formula  symmetry  case  theory  lowest optical phonon at the zone centre (negative if imaginary) [cm⁻¹]
SnSSe  -  sheet  LDA  141.6
Cs2SiF6  Fm-3m  -  PBEsol  62.71
MgCd2SeTe2  No. 156  -  PET-OMat-S+D3(BJ) (machine-learned potential)  21.89
cubic perovskite potassium niobate  -  (110) plane strained biaxially by -0.75%  PBE  -227.3